First-principles data

Compound	System	Method	Remark	Thermodynamic threshold (T = 0 K) [eV]
the gas-phase dissociative electron attachment e⁻ + InH(NMe3) → In(NMe3) + H⁻	-	ωB97M-V//ωB97X-D3(BJ)	not checked against measurements	1.90
gas-phase ion-pair formation e⁻ + Ni(vtms)(CO)2 → Ni(vtms)(CO)⁻ + CO⁺ + e⁻	vtms: vinyltrimethylsilane	PBE0-D3(BJ)//ωB97X-D3(BJ)	not checked against measurements; the double hybrid and the other functionals disagree	14.88
the gas-phase dissociative ionization e⁻ + InH3(NMe3) → InH3⁺ (as loosely held pieces) + NMe3 + 2 e⁻	-	ωB97M-V//ωB97X-D3(BJ)	not checked against measurements	10.57
the gas-phase dissociative ionization e⁻ + MoCl3(NCMe)2 → MoCl2(NCMe)2⁺ + Cl + 2 e⁻	NCMe: acetonitrile	PBE0-D3(BJ)//ωB97X-D3(BJ)	not checked against measurements	9.54
the gas-phase dissociative ionization e⁻ + RhCp2 → RhCp⁺ + Cp + 2 e⁻	-	ωB97M-V//ωB97X-D3(BJ)	not checked against measurements	10.24
the gas-phase dissociative electron attachment e⁻ + ZnH(hmds) → ZnH⁻ + hmds	hmds: bis(trimethylsilyl)amido	r2SCAN-D4//ωB97X-D3(BJ)	not checked against measurements	3.10
gas-phase EI fragmentation pathway ScCl3(C2H4) + e⁻ → ScCl2(C2H4) + Cl⁺ + 2e⁻	-	ωB97M-V//ωB97X-D3(BJ)	not checked against measurements	17.50
gas-phase dissociative electron attachment e⁻ + PH(NHMe)2 → PH(NHMe) + NHMe⁻	-	CCSD(T)//ωB97X-D3(BJ)	not checked against measurements	2.71
the gas-phase dissociative ionization e⁻ + InMe2(NHtBu) → InMe(NHtBu)⁺ + CH3 + 2 e⁻	-	r2SCAN-D4//ωB97X-D3(BJ)	not checked against measurements	8.34
gas-phase dissociative electron attachment e⁻ + AlMe(SiMe3) → Al(SiMe3) + CH3⁻	-	CCSD(T)//ωB97X-D3(BJ)	not checked against measurements	2.10
Cl⁻ formation from gaseous MoClBr2 by electron-induced ion-pair dissociation, leaving MoBr2⁺	-	ωB97M-V//ωB97X-D3(BJ)	not checked against measurements	8.84
gas-phase ion-pair formation e⁻ + SiF3(dmp) → SiF3⁻ + dmp⁺ (rearranged) + e⁻	dmp: 3-dimethylaminopropyl	ωB97M-V//ωB97X-D3(BJ)	not checked against measurements	6.89
gas-phase dissociative attachment (e + Fe(CO)2(NO) → NO + Fe(CO)2⁻)	-	PBE0-D3(BJ)//ωB97X-D3(BJ)	not checked against measurements; a ground state's spin is unsure	1.20
the gas-phase dissociative ionization e⁻ + Au(NH3) → Au⁺ + NH3 + 2 e⁻	-	PBE0-D3(BJ)//ωB97X-D3(BJ)	not checked against measurements	9.82
gas-phase ion-pair formation e⁻ + SiF3(NHtBu) → SiF2(NHtBu)⁺ + F⁻ + e⁻	-	B2GP-PLYP-D3(BJ)//ωB97X-D3(BJ)	not checked against measurements	10.59
gas-phase dissociative electron attachment e⁻ + GeCl2(NCMe) → GeCl(NCMe)⁻ (as loosely held pieces) + Cl	NCMe: acetonitrile	PBE0-D3(BJ)//ωB97X-D3(BJ)	not checked against measurements	2.71